First-principles data

Task: estimate the TPSS result for In₈PAs₇ (R3).
Answer: calculated gap between filled and empty levels 0.000 eV

Task: estimate the PBEsol+D3(BJ) result for a neutral vacancy on the P sublattice (site 3 of 3) in In₅P₃Sb₂ (Cm) (30-atom supercell).
Answer: calculated gap between filled and empty levels 0.000 eV

Q: What does PBEsol give for As incorporated on the Ge sublattice in GeSi₇ (P-42m) (-2.25% biaxial strain in the (001) plane, 1/4 doping)?
A: The calculated gap between filled and empty levels is 0.000 eV.

Q: What does PW91 give for a neutral vacancy on the Co sublattice in rutile-type CoF₂ (biaxially strained by -1.6% in the (001) plane, cell of 24 atoms)?
A: The calculated gap between filled and empty levels is 0.000 eV.

Q: What does PBEsol give for Hg₃Zn₃S₄Se₂ (P3m1)?
A: The calculated gap between filled and empty levels is 0.000 eV.

Task: estimate the PBE+D3(BJ) result for As incorporated on the Bi sublattice (site 6 of 6) in GaAlBi₂ (P1) (1/12 substitution).
Answer: calculated gap between filled and empty levels 0.000 eV

Q: What does HSE06@PBE give for I substituting for Te in pyrite-type MgTe2 (Pa-3) (1 in 16)?
A: The calculated gap between filled and empty levels is 0.943 eV, the net spin moment of the cell is 1 μB and the largest spin moment on one atom is 0.274 μB.

Q: What does PBEsol give for Cl incorporated on the S sublattice (site 2 of 2) in Zn₃SSeTe (P3m1) (1/6 substitution)?
A: The calculated gap between filled and empty levels is 0.000 eV.